RbLaSn2O6 (P4/mmm), -0.75% biaxial strain parallel to (100) by PBEsol (remark: doubtful) => m_h* (harmonic average over directions) 1.911 m0
GeBi3InTe7 (P3m1) by LDA => theoretical E_g (direct) 0.472 eV